Tm2S3 (R-3) by DFT-HSE06 (remark: 4f levels left out) → calculated band gap 3.20 eV; vs observed: Tm2S3 (cubic): band gap = 2.43 eV